{"formula": "Sr3FeSn2O9", "sg": "P-3m1", "xc": "r2SCAN+U", "log moment slope with log volume": 0.37, "hydrostatic bulk modulus [GPa]": 159}
{"formula": "FeCo3", "sg": "Immm", "xc": "r2SCAN", "site moments (Fe) [μB]": 3.00}
{"formula": "VMn3Ru4", "sg": "Pmmm", "xc": "r2SCAN", "remark": "metallic, and in good metals electrons carry most of the heat", "bulk over shear modulus": 1.91, "longitudinal sound speed [km/s]": 6.19, "transverse sound speed [km/s]": 3.44, "mean sound speed [km/s]": 3.83, "Debye temperature [K]": 480, "minimum lattice thermal conductivity [W/(m K)]": 1.3}
{"formula": "Hf2Zn2Sn", "sg": "Cmmm", "xc": "r2SCAN", "shear modulus [GPa]": 66.0, "Young's modulus [GPa]": 167, "Poisson ratio": 0.27, "density [g/cm³]": 11, "hydrostatic bulk modulus [GPa]": 120, "universal anisotropy index": 0.38}
{"formula": "CsHoGeSe3", "sg": "P21/m", "xc": "r2SCAN+rVV10 shifted to the HSE06 gap", "refractive index at 589 nm (at 20° from c)": 2.53, "refractive index at 589 nm (at 42° from a)": 2.65, "refractive index at 589 nm (along b)": 3.79}
{"formula": "Rh4ZnGe2", "sg": "P4/mmm", "xc": "r2SCAN", "volume [Å³ per atom]": 14.3}
{"formula": "CaIn2Sb2", "sg": "P63/mmc", "xc": "r2SCAN+rVV10", "quadrupole coupling size (In) [MHz]": 165, "highest NQR line (In) [MHz]": 27.5, "field gradient Vzz (Sb) [×10²¹ V/m²]": -8.01, "field gradient's asymmetry (Sb)": 0.00, "quadrupole coupling size (Sb) [MHz]": 105, "highest NQR line (Sb) [MHz]": 31.6}
{"formula": "WCo5Pt6", "sg": "Cmmm", "xc": "r2SCAN", "formation energy [eV per atom]": -0.16}
{"formula": "RbPbNbS4", "sg": "P21/m", "xc": "r2SCAN+rVV10", "formation energy [eV per atom]": -1.10}
{"formula": "BaCdZn2F8", "sg": "P-1", "xc": "r2SCAN", "distance to the next valence band [eV]": 0.01}
{"formula": "SrBiO3", "sg": "R-3", "xc": "r2SCAN", "mean Bader charge (Sr) [e]": 1.63, "mean Bader charge (Bi) [e]": 2.26, "mean Bader charge (O) [e]": -1.30}
{"formula": "Ti2Pt9Ga", "sg": "P4/mmm", "xc": "r2SCAN", "electrons per atom (filled shells, Ti 3d)": 2.7, "band centre from the Fermi level (filled shells, Ti 3d) [eV]": -3.27, "electrons per atom (filled shells, Pt 5d)": 8.9, "band centre from the Fermi level (filled shells, Pt 5d) [eV]": -3.82, "electrons per atom (filled shells, Ga 4s)": 1.3, "band centre from the Fermi level (filled shells, Ga 4s) [eV]": -7.07}
{"formula": "Rb4NpI7", "sg": "C2/m", "xc": "r2SCAN+U", "energy above hull [meV/atom]": 61, "density [g/cm³]": 3.59}
{"formula": "Ca2ScZrO6", "sg": "P21/c", "xc": "r2SCAN", "shear modulus [GPa]": 58.9, "Young's modulus [GPa]": 156, "Poisson ratio": 0.32, "density [g/cm³]": 4.06, "hydrostatic bulk modulus [GPa]": 146, "universal anisotropy index": 0.30}
{"formula": "CaPtGe", "sg": "Pnma", "xc": "r2SCAN", "colour CIELAB (L*)": 76, "colour CIELAB (a*)": 1, "colour CIELAB (b*)": 19, "colour CIELAB (C*)": 19}
{"formula": "WMoMn4", "sg": "F-43m", "xc": "r2SCAN", "magnetic moment [μB per atom]": 0.00}
{"formula": "RbNiPaTe4", "sg": "P21/m", "xc": "r2SCAN+rVV10", "magnetisation [T]": 0.008, "spin polarisation at Fermi level [%]": -31}
{"formula": "Ba2YO4", "sg": "I4/mmm", "xc": "r2SCAN", "mean field temperature [K]": 310, "Curie Weiss temperature [K]": 310, "magnon bandwidth [meV]": 617}
{"formula": "CaCu3Ge", "sg": "Cmcm", "xc": "r2SCAN", "plasma frequency [eV]": 4.09, "rms Fermi velocity [×10⁵ m/s]": 4.95, "resistivity times mean free path [×10⁻¹⁶ Ω m²]": 15.6, "lowest plasma frequency [eV]": 3.83, "highest plasma frequency [eV]": 4.27, "resistivity times mean free path along best axis [×10⁻¹⁶ Ω m²]": 14.4}
{"formula": "Nb14FePt", "sg": "P4/mmm", "xc": "r2SCAN", "magnetisation [T]": 0.039, "spin polarisation at Fermi level [%]": -9}
{"formula": "La3Mg2Ga9", "sg": "Immm", "xc": "r2SCAN", "field gradient Vzz (Mg) [×10²¹ V/m²]": 0.34, "field gradient's asymmetry (Mg)": 0.47, "quadrupole coupling size (Mg) [MHz]": 1.64, "highest NQR line (Mg) [MHz]": 0.472}
{"formula": "LaIrAs2", "sg": "Cmcm", "xc": "r2SCAN", "elastic constant (C11) [GPa]": 174, "elastic constant (C12) [GPa]": 81.2, "elastic constant (C13) [GPa]": 81.1, "elastic constant (C22) [GPa]": 207, "elastic constant (C23) [GPa]": 75.3, "elastic constant (C33) [GPa]": 197}
{"formula": "MgNiSn", "sg": "P4/nmm", "xc": "r2SCAN", "states at Fermi level with spin-orbit coupling [per eV per atom]": 0.57}
{"formula": "Li2Ta4O11", "sg": "R-3c", "xc": "r2SCAN", "distance to the next valence band [eV]": 0.00}